{"formula": "InAlAsSb", "sg": "R3m", "case": "neutral As vacancy, 28-atom cell, from the pure elements", "xc": "PBEsol", "E_f [eV]": 1.07}